{"formula": "surface step Ru(C2H5)* + O* → Ru(C2H4)* + OH* on the (10-15) face of ruthenium", "xc": "r2SCAN+rVV10//rev-vdW-DF2", "remark": "the same calculation in rev-vdW-DF2 missed its lab check", "ΔE‡ from the separately adsorbed reactants [eV]": 1.48}
{"formula": "fluorine-assisted abstraction HCOOH* + F* → HCOO* + HF* on Mo(110) precovered with 7.1 F per nm²", "case": "supercell area of 1.12 nm²", "xc": "r2SCAN+rVV10//rev-vdW-DF2", "remark": "the same calculation in rev-vdW-DF2 missed its lab check on clean surfaces' barriers; the layer rearranges into a higher form than its reference, and a lower one may exist", "ΔE‡ from the separately adsorbed reactants [eV]": 0.46, "transition-state energy relative to that on the clean surface, both referenced to the gas phase [eV]": 0.28}